Computed values

MACE-MPA-0 (machine-learned potential) predicts that Sr$_{3}$Ru$_{2}$SnO$_{9}$ (P4/mmm) has a C$_{44}$ of 68.24 GPa, a Poisson's ratio ν$_{H}$ in the Hill approximation of 0.309, a longitudinal sound speed in the polycrystalline material of 6.361 km s⁻¹, a polycrystalline transverse sound velocity of 3.341 km s⁻¹ and a Θ$_{D}$ (elastic) of 472.3 K.

r2SCAN+rVV10 gives GeTe (F$\bar{4}$3m) an energy difference ΔE with respect to the R3m phase of 356.4 meV per atom.

rigid-ion Morse (force field) predicts that Sr$_{2}$ZrTiO$_{6}$ (I4/m) has a V/N of 13.1 Å³ per atom.

PBE predicts that Ta$_{5}$Ge$_{3}$ (I4/mcm) ((001) in-plane biaxial strain of +1%) has a V/N of 17.0 Å³ per atom.